[r²SCAN-D4//ωB97X-D3(BJ)] gas-phase dissociative electron attachment e⁻ + ZnMe(NSi2H6) → Zn(NSi2H6) + CH3⁻ (remark: not checked against measurements): thermochemical threshold energy at 0 K = 3.18 eV
[ωB97M-V//PBE0-D3(BJ)] gaseous ZrEt3: ground-state spin multiplicity = 2
[PBEsol on rescaled r²SCAN geometries] ruthenium monosilicide (Pm-3m, No. 221), suspended 0.47 nm diameter [100]-oriented nanowire, 4 atoms per unit cell, composition Ru2Si2 (remark: this method missed its lab check on elements' work functions): work function = 4.16 eV
[HSE06-D3(BJ)//r²SCAN+rVV10] amorphous WO3, OH coverage 4.1 nm⁻² (native WOx model), reaction O-H* + Hf(MeCp)2Me(OMe) → O-Hf(MeCp)2(OMe)* + CH4 (Hf(MeCp)2Me(OMe) = methoxo(methyl)bis(methylcyclopentadienyl)hafnium), simulation cell cross-section 1.46 nm² (remark: r2SCAN+rVV10 missed its lab check on barriers; an approximate top, which may be no true saddle; one patch of a glass that a learned potential made): activation barrier (from the adsorbed state) = 0.52 eV, transition-state energy (relative to the separated reactants) = -0.96 eV
[CCSD(T)//ωB97X-D3(BJ)] electron ionization of gaseous BF(NH2) with neutral loss of BF to leave NH2⁺ and 2 free electrons (remark: not checked against measurements): thermochemical threshold energy at 0 K = 14.34 eV
[ωB97M-V//ωB97X-D3(BJ)] the gas-phase dissociation InMe3(SMe2) → InMe3 + Me2S (remark: not checked against measurements): bond dissociation energy at 0 K = 0.55 eV
[PW6B95-D3(BJ)//ωB97X-D3(BJ)] the gas-phase oxidative addition Rh(C2H4)2(acac) + H2O → RhH(C2H4)2(acac)(OH), acac: acetylacetonate (remark: the same calculation in ωB97M-V missed its lab check on activation energies): activation enthalpy at 298 K (from separated reactants, singlet path) = 164.8 kJ/mol
[DFT-LDA] monoclinic (P21/c) ZrO2 with Al on 6.25% of the cation sites and W on 3.12% of the cation sites, stress-free, one quasi-random Zr29Al2WO64 cell (remark: not checked against measurements): mean optical permittivity = 5.29
[HSE06 on r²SCAN+rVV10 geometries] free-standing (110) slab of polar orthorhombic (Pca21) Hf0.5Zr0.5O2 with 8 cation layers, polarization along c, alternating Hf and Zr planes, 1 O replaced by NH per 37 Å² cell on each surface (remark: not checked against measurements; sensitive to the arrangement of H; the k-mesh can miss a band edge): ionisation energy (mean of both faces) = 6.04 eV, electron affinity (mean of both faces) = 1.26 eV, theoretical band gap (counting any surface states) = 4.8 eV
[transition-state theory on r²SCAN+rVV10] Cu2O(100) with 5.6 bridging OH/nm² (model of native copper oxide), HfCl4 adsorbed on a full inhibitor layer of 3-hexyne (bound by hexyne + H* → C6H11*; 2.8 per nm²), less one molecule per cell,, supercell area 1.43 nm², p_gas = 10 Pa (remark: not checked against measurements; with estimated vibrations): log10 of the equilibrium fractional coverage by the intact molecule, ignoring reactions (250 °C) = -0.1
[transition-state theory on optB88-vdW//r²SCAN+rVV10] bare Ru(0001), reaction Hf(NMe2)4 → C8H23HfN4* + H* (by C-H scission; Hf(NMe2)4 = tetrakis(dimethylamido)hafnium) at a full inhibitor layer of 1,3-dimethylimidazol-2-ylidene (bound by IMe → C5H7N2* + ½ H2; 3.8 per nm²), 1.57 nm² cell, gas at 10 Pa (remark: not checked against measurements; a higher saddle may lie on the way; a product has no bond to the surface, and might desorb; with estimated vibrations): log10 of the reverse rate constant in s⁻¹ (250 °C) = -4.1
[ωB97M-V//ωB97X-D3(BJ)] gaseous SnCl2(NiPr2), name: dichloro(diisopropylamido)tin (remark: not checked against measurements): adiabatic ionization energy (the cation is in loosely held pieces) = 5.62 eV
[DFT-LDA] polar orthorhombic (Pca21) HfO2 with Ta on 3.12% of the cation sites and N on 1.56% of the anion sites, stress-free, one quasi-random Hf31TaO63N cell (remark: not checked against measurements): lattice constant a = 5.180 Å, lattice constant b = 4.973 Å, lattice constant c = 4.997 Å
[DFT-LDA] rutile TiO2 with 1 O replaced by N and 1 interstitial hydrogen in a supercell of 16 formula units, energetically preferred among the configurations studied, no residual stress, space group No. 8 (Cm), a ≤ b (ideal rutile host axes), monodomain at 0 K with strain held fixed (remark: the same calculation in r2SCAN+rVV10 missed its lab check; the rutile cell can't hold a distortion that may lower it; undoped rutile TiO2 comes out much too soft): lowest principal static permittivity = 119, middle principal static permittivity = 172, highest principal static permittivity = 256
[ωB97M-V//ωB97X-D3(BJ)] gas-phase dissociation B(OEt)3⁺ → B(OEt)2 + OEt⁺ (rearranged) (remark: not checked against measurements): dissociation energy at 0 K = 2.44 eV
[rev-vdW-DF2//r²SCAN+rVV10] clean (110) surface of molybdenum, reaction MoO2Cl2 → MoOCl2* + O* at a full inhibitor layer of butanal (bound by butanal → C4H7O* + ½ H2; 5.9 per nm²), simulation cell cross-section 1.54 nm² (remark: not checked against measurements): reaction energy (from the separated reactants to the adsorbed products) = -1.13 eV
[BEEF-vdW on rescaled rev-vdW-DF2 geometries] Mo in place of one Si atom 1.5 Å below the Si-terminated CoSi2(111) surface (remark: the same calculation in rev-vdW-DF2 missed its lab check on pure metals; the thin clean slab is slightly more stable with its upper planes slid): substitution energy (Mo taken from solid Mo, Si returned to solid Si) = 0.82 eV, segregation energy (from the like site 6.1 Å deep, negative if this site is favored) = 0.26 eV
[r²SCAN with semicore states] amorphous InGaZnO4, Zn atom (bonded to 4 O at 1.91 to 2.11 Å), defect-free, quenched sample 5 (remark: such values missed their lab check; a learned potential made the glass): quadrupole coupling C_Q of ⁶⁷Zn = 25.1 MHz
[r²SCAN on r²SCAN+rVV10 geometries] slab model of the monoclinic ZrO2 (010) surface (P21/c, free-standing, 6 cation layers), -1.5% equibiaxial strain, adsorbate-free (remark: not checked against measurements): surface energy (mean of both faces, relative to the equally strained crystal) = 1.4 J/m2, energy relative to the bulk monoclinic (P21/c) phase without strain = 389.3 meV per cation, energy of the equally strained crystal that it was cut from relative to the bulk monoclinic (P21/c) phase without strain = 18.6 meV per cation, magnitude of the difference between its faces' vacuum levels = 0.00 eV
[ωB97M-V/SMD//B3LYP-D4] the third transition state in the aqueous cleavage of the Si-N bond of SiH(NH2)2-NHSiH3 (a cluster model of hydrogen-rich nitride or polysilazane) by HF with H3O⁺, 3 further explicit waters, etchant at 1 mol/L, its parts already together, associative path; at this point: 3 H transfers: Si-N Wiberg bond order (bond to the leaving group) = 0.61, intrinsic atomic orbital charge on the central Si = 1.55 e, intrinsic atomic orbital charge on the leaving N = -1.16 e
[transition-state theory on r²SCAN+rVV10] a-Al2O3 with an OH site density of 7.2 sites/nm², reaction aniline → NHPh* + H* (by N-H scission), supercell area 1.11 nm², p_gas = 10 Pa (remark: this method missed its lab check on sticking probabilities; one patch of a glass that a learned potential made; other bonds change too; the slab has a lower form; with estimated vibrations): log10 of the prefactor of the reaction from the adsorbed state in s⁻¹ (250 °C) = 12.6, log10 of the rate constant of the reaction from the adsorbed state in s⁻¹ (250 °C) = 1.1
[PBE0-D3(BJ) on r²SCAN+rVV10 geometries] compacted amorphous SiO2, one CO molecule, in the ring of 7 Si and 7 O forming one cell's limiting constriction, whose centre lies 2.03 Å from the nearest atom of the undistorted network, shortest contact 2.41 Å for C···O (remark: not checked against measurements; the glass is a bond-switching model): barrier to permeation (highest point of the easiest path through the glass, relative to the free gas) = 1.94 eV, barrier to diffusion (highest point of the easiest path through the glass, relative to the lowest site) = 1.97 eV
[transition-state theory on ωB97M-V//r²SCAN+rVV10 with a CCSD(T) cluster correction] Si(110):H, reaction SiCl2(g) + H* → SiHCl2* (insertion in a surface bond) at a surface Si atom, periodic surface cell, 1.25 nm² (remark: not checked against measurements): log10 of the rate constant of crossing the barrier in s⁻¹ (from the adsorbed state, 800 °C) = 8.9, log10 of the rate constant of crossing the barrier in s⁻¹ (from the adsorbed state, 1000 °C) = 9.4
[LAK on r²SCAN geometries] In-Ga-O in the amorphous phase (In:Ga at. ratio 3:1), O atom (bonded to 3 In and 1 Ga; 2.84 Å from the defect) at an O vacancy (charge 0; the missing O was bonded to 1 In and 2 Ga; nearest metals Ga at 1.6 Å, Ga at 1.9 Å, In at 2.0 Å, Ga at 3.2 Å and In at 3.2 Å) (remark: such values missed their lab check; a learned potential made the glass): quadrupole coupling C_Q of ¹⁷O = -1.98 MHz
[rev-vdW-DF2] W3O8 (Pbam) (remark: not checked against measurements): harmonic free energy of formation at 200 °C (from solid W and O2 gas at 1 bar) = -1.908 eV/atom, harmonic free energy of formation at 300 °C (from solid W and O2 gas at 1 bar) = -1.842 eV/atom, harmonic free energy of formation at 400 °C (from solid W and O2 gas at 1 bar) = -1.776 eV/atom
[PBEsol on r²SCAN geometries] carbon (Fd-3m, No. 227), struck C lattice atom, PKA coordinated by 4 C, 184-atom supercell, 0 K, recoil direction [-1 -0.48 0.9], 16° from the direction to a bonded neighbor, impact parameter 0.4 Å with the C atom 1.5 Å ahead, single trajectory, PKA energy 56.3 eV (remark: not checked against measurements): potential energy over the perfect crystal's (at the trajectory's highest frame) = 43.64 eV
[PBE0-D3(BJ)//ωB97X-D3(BJ)] gaseous Ca(OH), name: hydroxocalcium (remark: not checked against measurements): vertical ionization energy = 5.56 eV, adiabatic ionization energy = 5.48 eV, vertical electron affinity = 0.73 eV, adiabatic electron affinity = 0.76 eV, anion vertical detachment energy = 0.78 eV
[r²SCAN ΔSCF on r²SCAN+rVV10 geometries] clean NiAl(110), surface Ni atom (bonded to 6 Al and 4 Ni, and to C of the adsorbate; level with the adsorbate-free surface's top heavy atom; Ni-Al 2.47 to 2.56 Å, Ni-Ni 2.83 to 2.92 Å, Ni-adsorbate C 1.94 Å) beside reacted W(CO)6 (split into C5O5W (on Al and Ni) and CO (on Ni)), surface coverage 1.08 nm⁻² (remark: its lab check passed, but had no case like this; other products may be lower): core-level Ni 2p3/2 binding energy (from the Fermi level, calibrated to one measured line) = 853.21 eV, core-level Ni 2p3/2 binding-energy shift (relative to the substrate's own line) = 0.34 eV, initial-state part of the Ni 2p3/2 shift (relative to the substrate's own line) = 0.25 eV, final-state (screening) part of the Ni 2p3/2 shift (relative to the substrate's own line) = 0.09 eV
[LAK on r²SCAN geometries] a-InGaZnO (In:Ga:Zn = 4:2:3), O atom (bonded to 2 In and 1 Ga; to 2 In and 2 Ga without the defect; 2.04 Å from the defect) at an O vacancy (charge +2; the missing O was bonded to 2 In, 1 Ga and 1 Zn; nearest metals Zn at 2.0 Å, In at 2.3 Å, In at 2.4 Å, Ga at 2.5 Å and Ga at 2.7 Å) (remark: such values missed their lab check; a learned potential made the glass): quadrupole coupling C_Q of ¹⁷O = 4.73 MHz
[RPBE on rescaled rev-vdW-DF2 geometries] Cl_Mo defect 0.6 Å beneath the Si-terminated (110) surface of Mo3Si, off-site relaxation of Cl (remark: the same calculation in rev-vdW-DF2 missed its lab check on pure metals; metastable, as the impurity lies lower away from the site): substitution energy (Cl taken from gaseous HCl minus ½ H2, Mo returned to solid Mo) = 1.79 eV, segregation energy (from the like site 4.1 Å deep, negative if this site is favored) = -3.04 eV
[r2SCAN meta-GGA] Ga-Zn-O in the amorphous phase (Ga:Zn at. ratio 1:2), O atom (neighbours Ga at 1.83 Å (which has 4 O), Zn at 1.90 Å (5 O), Zn at 1.94 Å (4 O); 2.51 Å from the defect) at interstitial H (charge 0; as H on metal; nearest metals Zn at 1.7 Å, Zn at 1.9 Å, Zn at 2.9 Å, Zn at 3.0 Å and Ga at 3.1 Å) (remark: a learned potential made the glass; this form is never the stable one in HSE06): isotropic ¹⁷O hyperfine coupling = -38.0 MHz, principal ¹⁷O hyperfine value (smallest in size) = -8.0 MHz, principal ¹⁷O hyperfine value (middle in size) = -8.0 MHz, principal ¹⁷O hyperfine value (largest in size) = -98.0 MHz
[RPBE//rev-vdW-DF2] C40 tantalum disilicide: harmonic enthalpy of formation at 298 K = -0.452 eV/atom